Tin on the antimony site (SnSb) (site 2 of 3) in triclinic BiSb₃Se₄Te₂ [P1, triclinic] (1/9 substitution) was studied in rVV10, where its substitution energy equals -0.19 eV. Se substituting for S in Lu2FeS4 [Fd-3m] (1 in 16) was studied in vdW-DF-C09 (remark: doubtful: it includes the strain energy of another functional's geometry), where its substitution energy equals 0.72 eV. Within DFT-r2SCAN, scandium on the zirconium site (ScZr) in cubic ZrNbCo₄ [F4̄3m, cubic] (1/4 substitution) is found to have a substitution energy of -0.07 eV. Within DFT-r2SCAN, Cu substituting for Pd (site 3 of 4) in HfPd9Zn2 [P4/mmm] (1 in 18) is found to have a substitution energy of -0.04 eV. Within PET-MAD-S 1.6 (machine-learned potential), phosphorus on the silicon site (PSi) (site 7 of 10) in triclinic Sn₂Si₅ [P1, triclinic] (1/20 substitution) is found to have a substitution energy of 0.25 eV. Within DFT-PBEsol, bismuth on the selenium site (BiSe) in chalcopyrite copper gallium diselenide [I4̄2d, tetragonal] (1/16 substitution) is found to have a substitution energy of 1.93 eV. In substituting for Mg (12-fold site) in Mg2Rh [P-62m] (1 in 18) was studied in DFT-HSE06, where its substitution energy equals -0.14 eV. Mercury on the gold site (HgAu) in tetra-auricupride (AuCu) (1/16 substitution) was studied in DFT-HSE06 (remark: doubtful: it includes the strain energy of another functional's geometry), where its substitution energy equals 0.43 eV. Strontium on the barium site (SrBa) (site 2 of 2) in hexagonal BaGaGe [P6₃/mmc, hexagonal] (1/12 substitution) was studied in PET-MAD-S 1.6 (machine-learned potential), where its substitution energy equals 0.18 eV. Antimony on the sulfur site (SbS) (site 4 of 4) in monoclinic Hg₂ZnS₂Se [Cm, monoclinic] (1/12 substitution) was studied in PET-OMat-S (machine-learned potential), where its substitution energy equals 1.63 eV. Indium on the gallium site (InGa) (next to 4 N) in trigonal Ga₂AlN₂P [P3m1, trigonal] (1/8 substitution) was studied in DFT-HSE06 (remark: doubtful: it includes the strain energy of another functional's geometry), where its substitution energy equals 0.92 eV. Lu substituting for Mn in Heusler Co2MnGa [Fm-3m] (1 in 8) was studied in BEEF-vdW (remark: doubtful: it includes the strain energy of another functional's geometry), where its substitution energy equals 0.38 eV.